Compound, Case, Theory, Remark, Result
*Al(CH3)Cl2 → *Al(CH3)Cl + *Cl on the Al/Ru-terminated RuAl(110) facet, -, harmonic transition-state theory on optB88-vdW//rev-vdW-DF2, the same calculation in rev-vdW-DF2 missed its lab check on barriers, "log10 of the forward rate constant in s⁻¹ (200 °C) 11.1; log10 of the forward rate constant in s⁻¹ (300 °C) 11.4; log10 of the forward rate constant in s⁻¹ (400 °C) 11.6; log10 of the backward rate constant in s⁻¹ (300 °C, per site at unit coverages) 11.3; log10 of the reaction probability per collision from the gas (300 °C) 0.0"
elementary step CH3N(CH3)CH2CH2NCH3* + * → CH3N(CH3)CH2CHNCH3* + H* on Ni2Al3(10-11) with Al termination, -, harmonic transition-state theory on r2SCAN+rVV10//rev-vdW-DF2, the same calculation in rev-vdW-DF2 missed its lab check on barriers, "log10 of the forward rate constant in s⁻¹ (200 °C) -0.5; log10 of the forward rate constant in s⁻¹ (300 °C) 2.1; log10 of the forward rate constant in s⁻¹ (400 °C) 3.8; log10 of the backward rate constant in s⁻¹ (300 °C, per site at unit coverages) -1.8"
reaction Ir(EtCp)(CO)2* → Ir(cyclo[C(CHCH3)CHCHCHCH])(CO)2* + H* on Ir(111) precovered with 7.4 O per nm², supercell area of 1.61 nm², harmonic transition-state theory on rev-vdW-DF2, "this method missed its lab check on clean surfaces' barriers; may be too fast, as any rise to the separated fragments isn't counted", "log10 of the forward rate constant in s⁻¹ (200 °C) 4.3; log10 of the forward rate constant in s⁻¹ (300 °C) 5.8; log10 of the forward rate constant in s⁻¹ (400 °C) 6.8; log10 of the reaction probability per collision from the gas (300 °C, if the layer doesn't block it) 0.0"
"Rh–PF3 bond cleavage in adsorbed Rh(PF3), giving Rh* + PF3*, on Rh(100)", -, harmonic transition-state theory on rev-vdW-DF2, this method missed its lab check on barriers; a ligand is bound by another atom than usual; the saddle is mainly another motion than the bond's breaking, log10 of the forward rate constant in s⁻¹ (200 °C) 12.0; log10 of the forward rate constant in s⁻¹ (300 °C) 12.0; log10 of the forward rate constant in s⁻¹ (400 °C) 12.0
cyclo[CCHCHCHCH]* to CHCHCHCHC* over Si-terminated Mo5Si3(110), -, harmonic transition-state theory on RPBE//rev-vdW-DF2, -, log10 of the forward rate constant in s⁻¹ (200 °C) 1.0; log10 of the forward rate constant in s⁻¹ (300 °C) 3.0; log10 of the forward rate constant in s⁻¹ (400 °C) 4.5; log10 of the backward rate constant in s⁻¹ (300 °C) 4.3
reaction Ni(CH2CHCH2)* → Ni(CH2CCH2)* + H* on Ni-terminated δ-Ni2Si(100) (axes b < a < c) precovered with 8.6 SiCl per nm², supercell area of 1.05 nm², harmonic transition-state theory on rev-vdW-DF2, "this method missed its lab check on clean surfaces' barriers; the layer rearranges into a lower form than its reference; the layer has a lower arrangement that the search missed; counts from the reactant's rearranged layer; the top may be too high, as its layer is in a higher form than the reactant's; a lower path may have been missed; no saddle, and the path may rise further", log10 of the forward rate constant in s⁻¹ (200 °C) -17.5; log10 of the forward rate constant in s⁻¹ (300 °C) -12.3; log10 of the forward rate constant in s⁻¹ (400 °C) -8.7
elementary step Mo(CH2CHCHCH2)3* → Mo(CH2CHCHCH2)2(CH2CHCCH2)* + H* on NH-covered Mo(110) with 9.1 preadsorbed NH per nm², supercell area of 1.75 nm², harmonic transition-state theory on optB88-vdW//rev-vdW-DF2, "the same calculation in rev-vdW-DF2 missed its lab check on clean surfaces' barriers; an adsorbed state may be short-lived; the layer has a lower arrangement that the search missed; may be too fast, as any rise to the separated fragments isn't counted", log10 of the forward rate constant in s⁻¹ (200 °C) 7.6; log10 of the forward rate constant in s⁻¹ (300 °C) 8.6; log10 of the forward rate constant in s⁻¹ (400 °C) 9.3
step Ru(CH2CHCHCH2)(CO)3* + O* → Ru(CO)3* + CH2CHCHCH2O* on Ru(0001) with a preadsorbed O coverage of 10.1 nm⁻², supercell area of 1.59 nm², harmonic transition-state theory on r2SCAN+rVV10//rev-vdW-DF2, "the same calculation in rev-vdW-DF2 missed its lab check on clean surfaces' barriers; a ligand is bound by another atom than usual; the barrier may be too low, as DFT didn't follow the whole path; a lower path may have been missed; only an estimate, as no saddle converged; may be too fast, as any rise to the separated fragments isn't counted", "log10 of the forward rate constant in s⁻¹ (200 °C, per site at unit coverages) -11.5; log10 of the forward rate constant in s⁻¹ (300 °C, per site at unit coverages) -6.7; log10 of the forward rate constant in s⁻¹ (400 °C, per site at unit coverages) -3.4"